non-crystalline In$_{2}$O$_{3}$, O atom (bonded to 4 In; 3.38 Å from the defect) at interstitial H (charge +1; as a hydroxyl; nearest metals In at 2.7 Å, In at 2.7 Å, In at 2.7 Å, In at 3.2 Å and In at 3.8 Å); r²SCAN (remark: not checked against measurements; a learned potential made the glass; the structure isn't a minimum in HSE06; without the cell's charged background, about 0.2 eV higher per unit of positive charge; with the core hole its sign may differ); O 1s binding energy shift without final-state effects, relative to the O average in the defect-free film 0.45 eV; ΔE$_{B}$(O 1s, initial state) with respect to the same site in the defect-free cell 0.24 eV
OsAl (Pm-3m), In migration by the vacancy mechanism, on Al's site, paired with a vacancy of Al; PBEsol on r2SCAN geometries (remark: the same calculation in r2SCAN missed its lab check; an upper bound); activation energy of diffusion at a fixed vacancy concentration 3.61 eV